Computed values

According to r²SCAN, Ga4SnS7 (Pc) has a Ga–S nearest-neighbor distance of 2.22 Å and a Sn–S nearest-neighbor distance of 2.65 Å.
At the r²SCAN level, trilithium niobate (Li3NbO4) (Pmn21) shows a Nb–O nearest-neighbor distance of 1.85 Å and a Li–O nearest-neighbor distance of 1.95 Å.